compound  space group  system  theory  remark  result
Fe5Pd  P4/mmm  -  phonons alone in PBEsol, with the spins held in order, at 300 K  -  phonon-limited electrical resistivity at 300 K 18.59 micro-ohm cm
chalcopyrite copper aluminium disulphide  I-42d  temperature: 300, mass of: Al, mass: 63.5  Boltzmann equation in r2SCAN, with Al's mass set to 63.5  -  off-diagonal share of the phonon thermal conductivity at 300 K from r2SCAN Boltzmann transport with one atomic species assigned a different mass 2.00 %; Γ_4ph/Γ_total of heat-carrying phonons at 300 K (r2SCAN, BTE, mass of one element changed) 14.0 %; phonon MFP at 50% κ_L accumulation at 300 K from the r2SCAN BTE with the atomic mass of one element modified 197.7 nm; r2SCAN phonon thermal conductivity in the a direction at 300 K from Boltzmann transport theory with one element's mass artificially altered 9.16 W/(m·K); b-direction κ_ph at 300 K from the Peierls–Boltzmann equation at the r²SCAN level, with one element assigned a different atomic mass 9.16 W/(m·K); c-axis lattice thermal conductivity at 300 K from the Boltzmann transport equation in r2SCAN with the atomic mass of one element altered 9.53 W/(m·K)
Y12Ni6Cd intermetallic  Im-3  (211) slab  r²SCAN  -  work function φ 3.02 eV
Ti5In2Sb (titanium indium antimonide)  I4/mmm  -  r²SCAN  -  net magnetization 0.00 μB/atom
Mg7SiN6  Ibam  -  AMSET without the carriers' screening of phonons (r2SCAN's bands fitted to HSE06's, with spin-orbit coupling)  -  relative contribution of polar optical phonons to hole scattering in the pure crystal at 900 K 96 %; AMSET p-type PF_best/PF_worst at 900 K and the optimal doping for the best axis 1.2; peak thermoelectric power factor (PF) for holes along the most favorable axis calculated with AMSET at 900 K 2.5 μW/(cm K²); σ (p = 10¹⁹ cm⁻³, 900 K, AMSET) 1 S/cm; hole drift mobility μ computed using AMSET at a carrier density of 10¹⁹ cm⁻³ and 900 K 1 cm2/V·s
La4Rh3Au  Pmm2  -  r²SCAN  -  volume 24.6 Å^3/atom
MgCdZn2S4 (magnesium cadmium zinc sulfide)  I-42m  temperature: 500  Boltzmann equation in r2SCAN  -  average κ_L at 500 K (BTE, r2SCAN) 5.99 W/(m·K); minimum principal component of κ_ph(500 K) from the BTE at the r²SCAN level 5.54 W/(m·K); lattice thermal conductivity anisotropy ratio κ_max/κ_min at 500 K (BTE, r2SCAN) 1.12; mean relative spectral width of the phonon modes at 500 K from Boltzmann transport theory at the r²SCAN level 2.49 %; off-diagonal share of the lattice thermal conductivity at 500 K from r2SCAN Boltzmann transport 2.51 %
Ca2Rh3Si  R-3m  -  r²SCAN  -  ⟨ε_2^inter⟩ (λ = 800–2500 nm) 32.4; mean absorption cross section per unit volume of a small sphere in water at wavelengths from 700 to 1350 nm 5.3 μm² per μm³; mean absorption cross section per unit volume of a small sphere in water at wavelengths from 400 to 700 nm 18.3 μm² per μm³
Ga4ZnAs4S  R3m  -  HSE  -  calculated smallest direct band-gap energy E_g,dir 1.35 eV; calculated E_gap with SO coupling 1.23 eV; ρ 5.00 g/cm^3; formation energy with respect to competing phases 21 meV atom⁻¹
As2Te2S  R-3m  -  r2SCAN+rVV10  -  calculated E_g 0.75 eV
Sb3TeSe3  I-43m  -  r2SCAN+rVV10  -  shear modulus G 12 GPa; elastic modulus (E) 31 GPa
Ru2YCP  Cmcm  -  r²SCAN  -  calculated E_g 0.00 eV
Nb3S2  I4/mmm  -  isotropic Eliashberg theory in r2SCAN  -  T_c (isotropic Migdal–Eliashberg) 1.6 K
SrLaZnRuO6  P21  -  r2SCAN with the gap of HSE06, with independent particles  -  imaginary refractive index k of the film at 365 nm 0.39; film refractive index at 365 nm 2.69
orthorhombic calcium metastannate  -  -  r²SCAN  without LO-TO splitting  highest-frequency Γ mode without LO–TO splitting 725 cm⁻¹
HfGeH  Cmcm  -  r²SCAN  -  net magnetization 0.00 μB/atom